First-principles data

Q: What does r2SCAN give for Ca3ScSe4 (P4/mmm)?
A: The Sc–Se nearest-neighbor distance is 2.79 angstrom and the Ca–Se nearest-neighbor distance is 2.86 angstrom.

Q: What does r2SCAN give for La2Rh3PdGe4 (P-4m2)?
A: The Rh–Ge nearest-neighbor distance is 2.46 angstrom, the Pd–Ge nearest-neighbor distance is 2.53 angstrom and the La–Ge nearest-neighbor distance is 3.26 angstrom.

Task: estimate the r2SCAN result for CdAlRhO4 (P4_122, No. 91).
Answer: Al–O nearest-neighbor distance 1.91 angstrom, Rh–O nearest-neighbor distance 2.06 angstrom and Cd–O nearest-neighbor distance 2.15 angstrom

Task: estimate the r2SCAN result for CoNi6Cu2 (P-6m2, No. 187).
Answer: distance between nearest nickel atoms 2.30 angstrom, Co–Ni nearest-neighbor distance 2.46 angstrom and distance between nearest copper atoms 2.46 angstrom

Q: What does r2SCAN+rVV10 give for C6H18CoHgN4Sb2Se5 (P-1, No. 2)?
A: The Sb–Se nearest-neighbor distance is 2.56 angstrom and the Hg–Se nearest-neighbor distance is 2.60 angstrom.

Task: estimate the r2SCAN result for BaNi4As3 (P4/mmm, No. 123).
Answer: Ni–As nearest-neighbor distance 2.33 angstrom and Ba–As nearest-neighbor distance 3.39 angstrom

Task: estimate the r2SCAN result for YIn(BO3)2 (R-3, No. 148).
Answer: B–O nearest-neighbor distance 1.38 angstrom, In–O nearest-neighbor distance 2.17 angstrom and Y–O nearest-neighbor distance 2.28 angstrom

Q: What does r2SCAN give for CrCo5Al6 (Cmmm)?
A: The Co–Al nearest-neighbor distance is 2.43 angstrom and the Cr–Al nearest-neighbor distance is 2.53 angstrom.